Calculated properties

Formula, Space group, Case, observed, Theory, Remark, Result
IrNi4, "Immm, orthorhombic", -, -, r²SCAN, -, DOS within ~0.2 eV of E_F 1.277 states/eV per atom; spin polarisation in the vicinity of the Fermi level -53.27 %; maximum local spin moment 0.784 μ_B
Mg4PbP2As2, "P4/mmm, tetragonal", -, -, r²SCAN, "doubtful: the average over energy may be far from the value at the Fermi level itself, and can even change the other way", DOS within ~0.2 eV of E_F 0.606 states/eV per atom
HfTiW2Si4, "Pmmm, orthorhombic", -, -, HSE, -, DOS within ~0.2 eV of E_F 0.405 states/eV per atom
SrZn3Ga, I4mm, +0.75% biaxial strain in the (110) plane, -, v2-sregTM, -, DOS within ~0.2 eV of E_F 0.451 states/eV per atom
NiFe, "Pm-3m, cubic", -, "Fe0.5Ni0.5 (alloy, Fm-3m): ordered moment = 2.6 μB (for Fe, neutron diffraction and magnetometry)", r²SCAN+SOC, -, DOS within ~0.2 eV of E_F 1.287 states/eV per atom; maximum local spin moment 3.112 μ_B; maximum on-site orbital magnetic moment (absolute value) 0.053 μ_B
Ti2Mo2AgCu5, "P4mm, tetragonal", -, -, GGA-PBEsol, -, DOS within ~0.2 eV of E_F 0.539 states/eV per atom; spin polarisation in the vicinity of the Fermi level -2.52 %; maximum local spin moment 0.187 μ_B
B2 RhGa, Pm-3m, -, -, GAM, -, DOS within ~0.2 eV of E_F 0.413 states/eV per atom; mean carrier speed at the Fermi energy 4.403 10⁵ m/s
PtMo2Si2, "C2/m, monoclinic", on the lattice of CoMo2Si2, -, r²SCAN, -, DOS within ~0.2 eV of E_F 0.486 states/eV per atom